| crystal | space group | functional | result |
|---|---|---|---|
| TaReS4 | P1, No. 1 | r2SCAN+D3(BJ) | lattice constant a 7.854 Å; lattice constant b 9.228 Å; lattice constant c 10.30 Å |
| Pt2BiSbSe2 | Pm, No. 6 | BEEF-vdW | volume 24.3 Å³/atom |